Computed values

When electron carriers in α-As2Te3 is calculated with r2SCAN+SOC (remark: The undoped crystal's own electrons and holes change the coefficient by 10 μV/K or more up to 10¹⁸ per cm³ at 600 K and up to 10¹⁹ at 900 K, and the second set's often at heavier doping and lower temperature too. Those values hang on the gap, and on giving electrons and holes the same relaxation time. r2SCAN usually makes a gap too narrow. HSE06 gives these bands a gap of 0.58 eV), the Seebeck coefficient at 600 K (doping 1e+18 per cm³) is -297 μV/K, the Seebeck coefficient at 600 K (doping 1e+19 per cm³) is -334 μV/K, the Seebeck coefficient at 600 K (doping 1e+20 per cm³) is -176 μV/K and the Seebeck coefficient at 600 K (doping 1e+21 per cm³) is -71 μV/K.

When holes in Cu2MgSnTe4 (I-4) is calculated with HSE06+SOC, the Seebeck coefficient at 600 K (doping 1e+18 per cm³) is 483 μV/K, the Seebeck coefficient at 600 K (doping 1e+19 per cm³) is 346 μV/K, the Seebeck coefficient at 600 K (doping 1e+20 per cm³) is 170 μV/K and the Seebeck coefficient at 600 K (doping 1e+21 per cm³) is 60 μV/K.